Calculated properties

ε-FeSi (P213), (001) surface, 4.4 Å film by LDA (remark: doubtful: it includes the strain energy of another functional's geometry) -> surface energy 2.88 J/m²
rhombohedral Cd5S2SeTe2 (No. 160) by PBEsol -> lattice constant a 4.343 Å, lattice constant c 53.39 Å, density 5.487 g/cm³, mean distance to the nearest neighbour 2.607 Å, shortest distance between two atoms 2.516 Å